Simulation summary

Formula & Space group & System & Method & Remark & Result \\
\hline
α-GeSe & Pnma & Sb on Ge's site & r2SCAN+rVV10 with HSE06 band edges & this method missed its lab check & transition level above valence band (+1/-1) 1.10 eV; transition level below conduction band (+1/-1) 0.25 eV \\
ethylenediamine-assisted hydrolysis of the Si–Ge bond in Si(GeH3)(OH)2-GeH3 (SiGe cluster model) in aqueous solution & - & 3 additional explicit water molecules, 1 M etchant, associative mechanism & ωB97M-V/C-PCM//B3LYP-D4 & this method missed its lab check; in ωB97M-V/SMD it lies below a neighboring minimum, so is no barrier from that side & Gibbs energy of the second transition state relative to the separated reactants (Si-Ge breaks and H transfer, 25 °C) 15.9 kJ/mol \\
gaseous TaCl5(PMe3) & - & name: pentachloro(trimethylphosphine)tantalum & ωB97X-D3(BJ) & - & largest Cl-Ta-P angle 175 degrees \\
InGaZnO4 quenched into the amorphous state at 3 K ps⁻¹ & - & O atom (bonded to 2 Ga and 2 Zn; to 1 In, 2 Ga and 1 Zn without the defect; 3.67 Å from the defect) at interstitial H (charge +1; as a hydroxyl; nearest metals In at 2.6 Å, Zn at 2.6 Å, In at 2.6 Å, Ga at 2.7 Å and Zn at 2.9 Å) & r2SCAN & such values missed their lab check; a learned potential made the glass; includes a lasting rearrangement of the glass & quadrupole coupling C_Q of ¹⁷O 3.60 MHz; field-gradient asymmetry η 0.89 \\